{"formula": "4H-SiC", "sg": "P63mc", "case": "N on C's site next to Ti on Si's site", "xc": "hybrid DFT (HSE06)", "(1+/0) defect level above the top of the valence band [eV]": 2.20, "(1+/0) defect level below the bottom of the conduction band [eV]": 0.94}
{"formula": "trigonal K2GeF6(10-10) surface", "case": "K-terminated, with F beneath, from the bulk band edges", "xc": "hybrid DFT (HSE06)", "ionization potential (IP) [eV]": 9.0}
{"formula": "BiSbAs2", "sg": "R3m", "xc": "r²SCAN+rVV10", "calculated VBM–CBM gap [eV]": 0.0}
{"formula": "rock-salt MnN(210) surface", "case": "MnN-terminated, with MnN beneath", "xc": "DFT (r2SCAN)", "γ_surf [J m-2]": 1.5}
{"formula": "rhombohedral Bi2Se3", "case": "V_{Bi} center", "xc": "r²SCAN+rVV10 with HSE06 band edges", "(1+/3−) defect level above the top of the valence band [eV]": 0.35, "(1+/3−) defect level below the bottom of the conduction band [eV]": 0.47}
{"formula": "zinc-blende GaAs", "sg": "F-43m", "case": "Sn on Ga's site next to Zn on Ga's site", "xc": "DFT (r2SCAN)", "lowest total energy found for defects 5.67 Å apart minus that of the nearest pair in the 0 charge state [eV]": 0.08}
{"formula": "calcium ferrite-type Al2CaO4(001) surface", "case": "O-terminated, with CaO beneath", "xc": "DFT (r2SCAN)", "E − E_VBM of occupied surface states [eV]": 1.19, "energy of the lowest unoccupied surface state below the CBM [eV]": 0.36, "directionally averaged tensile surface stress [N/m]": 2.0}
{"formula": "1T-HfS2", "sg": "P-3m1, No. 164", "case": "Ta_{Hf} center", "xc": "r²SCAN+rVV10 with HSE06 band edges", "(1+/0) defect level above the top of the valence band [eV]": 1.39, "(1+/0) defect level below the bottom of the conduction band [eV]": 0.47}
{"formula": "SrSiAs2O8(112) surface", "sg": "C2/m, No. 12", "case": "O-terminated, with O and As beneath", "xc": "DFT (r2SCAN)", "E − E_VBM of occupied surface states [eV]": 0.99, "directionally averaged tensile surface stress [N/m]": 0.3}
{"formula": "TaTe2", "sg": "P63/mmc", "case": "layer: kind 2 of 2", "xc": "r²SCAN+rVV10", "E_exf [meV/Å²]": 24.0, "exfoliation energy per atom [meV per atom]": 95, "ionization potential (IP) of the isolated layer [eV]": 5.25}
{"formula": "AlN", "case": "Y_{Al}–Zn_{Al}", "xc": "DFT (r2SCAN)", "lowest total energy found for defects 4.37 Å apart minus that of the nearest pair in the -1 charge state [eV]": 0.01}
{"formula": "Dy2OS2", "sg": "Pnma", "case": "interstitial H", "xc": "hybrid DFT (HSE06)", "remark": "4f levels left out", "(1+/1−) defect level above the top of the valence band [eV]": 2.09, "(1+/1−) defect level below the bottom of the conduction band [eV]": 1.04}
{"formula": "BiSe2", "sg": "C2/m, No. 12", "case": "F_{Se} center, 4i position, fractional coordinates 0.31, 0, 0.38", "xc": "hybrid DFT (HSE06)", "(1+/0) defect level above the top of the valence band [eV]": 0.79, "(1+/0) defect level below the bottom of the conduction band [eV]": 0.00}
{"formula": "HgAg2GeS4", "sg": "I-42m, No. 121", "case": "Hg_{Ag} center", "xc": "hybrid DFT (HSE06)", "(1+/0) defect level above the top of the valence band [eV]": 1.22, "(1+/0) defect level below the bottom of the conduction band [eV]": 0.01}
{"formula": "GaYS3", "sg": "Ama2, No. 40", "case": "S_{Ga} center", "xc": "r²SCAN+rVV10 with HSE06 band edges", "remark": "further charges may be stable", "no-phonon line energy for electron trapping by the defect in charge state 0 [eV]": 1.76, "Franck–Condon shift for electron capture at charge 0 [eV]": 0.64, "mean phonon energy ħω for electron capture at q = 0 [meV]": 28, "lower-bound estimate of the Huang–Rhys parameter S for electron trapping in charge state 0": 22.4, "classical ΔE_b for nonradiative electron capture at charge 0 [eV]": 0.50, "vertical emission energy for radiative electron capture by the 0 state [eV]": 1.13}
{"formula": "SrCuO2", "sg": "Cmcm", "case": "(001) surface, ending in SrCuO2 over SrCuO2", "xc": "DFT (r2SCAN)", "local moment on the copper atoms nearest the surface [μB]": 0.40}
{"formula": "SrSeO3(001) surface", "sg": "P2_1/m, No. 11", "case": "O-terminated, with Se beneath", "xc": "DFT (r2SCAN)", "directionally averaged tensile surface stress [N/m]": 0.8}
{"formula": "wurtz-stannite CdAg2GeS4(010) surface", "case": "Ag2S2-terminated, with GeS beneath, from the bulk band edges", "xc": "DFT (r2SCAN)", "ionization potential (IP) [eV]": 5.7}
{"formula": "GeS2", "sg": "P4_2/nmc, No. 137", "case": "Al_{Ge} center", "xc": "r²SCAN+rVV10 with HSE06 band edges", "remark": "further charges may be stable", "number of singly occupied orbitals in the 0 charge state": 1, "number of singly occupied orbitals in the -1 charge state": 0.00}
{"formula": "AlZn2CuS4", "sg": "I-42m, No. 121", "case": "N_{S} center", "xc": "r²SCAN with HSE06 band edges", "remark": "further charges may be stable", "emission FWHM at 300 K for electron capture in charge state 0 [eV]": 0.30}
{"formula": "GaMnLa3S7", "sg": "P6_3, No. 173", "xc": "DFT (r2SCAN)", "shortest Ga–S bond length [Å]": 2.23, "shortest Mn–S bond length [Å]": 2.56, "shortest La–S bond length [Å]": 2.87}
{"formula": "heazlewoodite (Ni3S2)", "case": "(10-11) surface, NiS-terminated, with Ni beneath", "xc": "DFT (r2SCAN)", "work function Φ [eV]": 4.7}
{"formula": "Cu1−xAgx (x = 0.746)", "sg": "Fm-3m, No. 225", "case": "substitutionally disordered alloy", "xc": "DFT (r2SCAN)", "mean atomic volume [Å^3/atom]": 16}
{"formula": "Zr3Zn3C", "sg": "Fd-3m", "case": "neutral Zr vacancy, Zr-rich", "xc": "DFT (r2SCAN)", "ΔE_f [eV]": 3.7}